When ZnCo3Te4O12 (space group P-1, no. 2) is calculated with DFT-HSE06 (remark: not the ground state), the B_0 is 89 GPa.
When Sr8Sb5Te (space group I-4, no. 82) is calculated with N12, the density of electronic states g(E) within roughly 0.4 eV on either side of the Fermi level is 0.542 states/eV per atom.
We ran DFT-HSE06 on SnPb5SeTe5 (space group Pm, no. 6) and found that its calculated band gap is 0.70 eV.
When Bi on the Ni site in D019 Ni3In (on 1 of 18 sublattice sites) is calculated with DFT-r2SCAN, the substitutional energy is 1.71 eV.
We ran DFT-r2SCAN on Co on the Al site in D03-ordered Fe3Al (on 1 of 8 sublattice sites) and found that its density of electronic states g(E) within roughly 0.4 eV on either side of the Fermi level is 0.662 states/eV per atom, its near-E_F spin polarization is -49.93 %, its total spin magnetic moment of the cell is 62.81 Bohr magnetons and its maximum site-projected spin moment is 2.813 Bohr magnetons.
When V2ZnN (10-10) (space group P63/mmc, no. 194) (9.9 Å slab) is calculated with HISS (remark: doubtful: it includes the strain energy of another functional's geometry), the surface energy per unit area is 2.66 J/m².
When Ca2YGa6 (10-10) (space group P6/mmm, no. 191) (6.3 Å slab) is calculated with HSE12s (remark: doubtful), the density of electronic states g(E) within roughly 0.2 eV on either side of the Fermi level is 0.539 states/eV per atom.
We ran DFT-HSE06 on the (010) surface of Al3BNP3 (space group Cm) (7.0 Å film) and found that its ionization potential (IP) is 5.88 eV.
When the (11-20) surface of CrTiSiN (space group R3m) (7.2 Å film) is calculated with DFT-r2SCAN (remark: doubtful), the maximum site-projected spin moment is 2.795 Bohr magnetons.
When Heusler MgNi2Sb (110) (8.6 Å slab) is calculated with DFT-HSE06 (remark: doubtful), the work function Φ is 4.09 eV.
We ran DFT-PBEsol on Pd substituting for Ti in alpha-Ti (space group P63/mmc) (1 in 36) and found that its density of electronic states g(E) within roughly 0.4 eV on either side of the Fermi level is 1.297 states/eV per atom.
When Zr4N5 (space group C2/m, no. 12) is calculated with DFT-r2SCAN, the formation energy is -1.85 eV atom⁻¹.
When a neutral Zr vacancy in Hf3ZrN2 (space group C2/m) (36-atom cell, from the pure elements) is calculated with rev-vdW-DF2 (remark: doubtful: it includes the strain energy of another functional's geometry), the energy of formation is 3.91 eV.
We ran DFT-r2SCAN on the (10-10) surface of PdNiSn (space group P-62m) (12.2 Å film) and found that its surface energy per unit area is 1.46 J/m².
We ran GW (G0W0@PBEsol) on ordered In0.5Ga0.5S (010) (space group P21/m, no. 11) (9.2 Å slab) and found that its calculated minimum direct band gap is 2.945 eV.
We ran DFT (LDA) on a freestanding sheet of TiMoSe4 (space group Cm, no. 8) (4L) and found that its work function Φ is 5.92 eV.
We ran DFT-HSE06 on Mg4FeCu15In4 (space group R3m) and found that its density of electronic states g(E) within roughly 0.4 eV on either side of the Fermi level is 0.340 states/eV per atom, its near-E_F spin polarization is -1.59 % and its maximum site-projected spin moment is 3.059 Bohr magnetons.
When a neutral Mo-on-Te antisite defect (site 4 of 7) in TiMo3STe7 (space group Pm, no. 6) (24 atoms/cell) is calculated with BEEF-vdW, the density of electronic states g(E) within roughly 0.4 eV on either side of the Fermi level is 0.578 states/eV per atom.
We ran DFT-PBEsol on La5GaAl2 (space group I4/mcm) and found that its density of electronic states g(E) within roughly 0.4 eV on either side of the Fermi level is 1.090 states/eV per atom.
We ran DFT-HSE06 on the (110) surface of Y2Nb2C3 (space group C2/m) (9.7 Å film) and found that its density of electronic states g(E) within roughly 0.2 eV on either side of the Fermi level is 0.332 states/eV per atom.
In experiments on undoped MgSe (zinc blende, F-43m), the band gap is 4.05 eV (300 K). We ran DFT-PBEsol on Sb on the Se site in zincblende MgSe (on 1 of 27 sublattice sites) and found that its calculated maximum gap around the Fermi energy is 1.475 eV and its calculated occupied-unoccupied gap is 0.000 eV.
When cubic Laves phase GdIr2 is calculated with PBEsol+U, the density of electronic states g(E) within roughly 0.4 eV on either side of the Fermi level is 0.752 states/eV per atom, the near-E_F spin polarization is 7.36 % and the maximum site-projected spin moment is 6.926 Bohr magnetons.
When the neutral Ta vacancy in Ta2NbIr (space group P42/mmc, no. 131) (relative to the pure elements, supercell of 32 atoms) is calculated with DFT-r2SCAN, the energy of formation is 3.48 eV.
We ran DFT (LDA) on SrAu3 (11-20) (space group R-3m, no. 166) (9.3 Å slab) and found that its density of electronic states g(E) within roughly 0.2 eV on either side of the Fermi level is 0.292 states/eV per atom.